Simulation summary

Crystal, Functional, Ti-H bond length in the transition state (breaking bond) [Å], "abs(ν_imag) at the TS, rigid slab [cm^-1]", "q_ads(TS), net Bader charge [e]", ZPE correction to the forward barrier [eV]
the reaction TiH(CH3)Cl2* → Ti(CH3)Cl2* + H* on Al-terminated γ-TiAl(110), rev-vdW-DF2, 2.47, 460, -1.71, -0.08
dissociation of adsorbed TiH(NH2) into adsorbed Ti(NH2) and H on the N/Ti-terminated TiN(100) surface, rev-vdW-DF2, 3.60, 444, -0.17, -0.07